Calculated properties

- rhombohedral YOF(0001)/tetragonal Ca$_4$Sb$_2$O(001): r²SCAN+rVV10 with HSE06 band edges valence-band edge of YOF above that of Ca$_4$Sb$_2$O -4.21 eV, conduction-band edge of YOF above that of Ca$_4$Sb$_2$O 1.09 eV
- monoclinic NdS$_2$(010)/cubic BaSnO$_3$(100), lattice match 2: r²SCAN+rVV10 with HSE06 band edges (remark: 4f levels left out) valence-band edge of NdS$_2$ above that of BaSnO$_3$ 2.42 eV, conduction-band edge of NdS$_2$ above that of BaSnO$_3$ 0.851 eV
- cubic SiC$_2$N$_4$(100)/orthorhombic YF$_3$(010): r²SCAN+rVV10 with HSE06 band edges valence-band edge of SiC$_2$N$_4$ above that of YF$_3$ 3.97 eV, conduction-band edge of SiC$_2$N$_4$ above that of YF$_3$ -0.785 eV
- cubic PbS(100)/cubic Ge(100): r²SCAN+rVV10 with HSE06 band edges valence-band edge of PbS above that of Ge -0.124 eV, conduction-band edge of PbS above that of Ge -0.351 eV
- B3 BeTe(100)/hexagonal CuAlO$_2$(10$\bar{1}$0): r²SCAN+rVV10 with HSE06 band edges valence-band edge of BeTe above that of CuAlO$_2$ 2.05 eV, conduction-band edge of BeTe above that of CuAlO$_2$ 0.933 eV
- monoclinic Bi$_2$In$_4$S$_9$(100)/cubic AlP(110): r²SCAN+rVV10 with HSE06 band edges valence-band edge of Bi$_2$In$_4$S$_9$ above that of AlP -1.71 eV, conduction-band edge of Bi$_2$In$_4$S$_9$ above that of AlP -1.67 eV
- NaCl-type NaI(100)/monoclinic SrBi$_2$O$_4$(100): r²SCAN+rVV10 with HSE06 band edges valence-band edge of NaI above that of SrBi$_2$O$_4$ -0.100 eV, conduction-band edge of NaI above that of SrBi$_2$O$_4$ 0.835 eV
- orthorhombic Sr$_3$As$_4$(110)/loellingite FeAs$_2$(101): r²SCAN+rVV10 with HSE06 band edges valence-band edge of Sr$_3$As$_4$ above that of FeAs$_2$ -0.191 eV, conduction-band edge of Sr$_3$As$_4$ above that of FeAs$_2$ -0.384 eV
- cubic BaF$_2$(110)/rhombohedral RbPrSe$_2$(10$\bar{1}$4), lattice match 2: r²SCAN+rVV10 with HSE06 band edges (remark: 4f levels left out) valence-band edge of BaF$_2$ above that of RbPrSe$_2$ -4.98 eV, conduction-band edge of BaF$_2$ above that of RbPrSe$_2$ 1.34 eV
- trigonal BaMg$_2$As$_2$(0001)/tetragonal BaTiO$_3$(210): r²SCAN+rVV10 with HSE06 band edges valence-band edge of BaMg$_2$As$_2$ above that of BaTiO$_3$ 2.44 eV, conduction-band edge of BaMg$_2$As$_2$ above that of BaTiO$_3$ 0.728 eV
- cubic Rb$_2$S(110)/cubic Si(110): r²SCAN+rVV10 with HSE06 band edges valence-band edge of Rb$_2$S above that of Si -1.85 eV, conduction-band edge of Rb$_2$S above that of Si -0.00615 eV
- Fm-3m Li2O(111) on R-3 ZnPdF6(01-12): r²SCAN+rVV10 with HSE06 band edges valence-band edge of Li$_2$O above that of ZnPdF$_6$ 2.41 eV, conduction-band edge of Li$_2$O above that of ZnPdF$_6$ 5.17 eV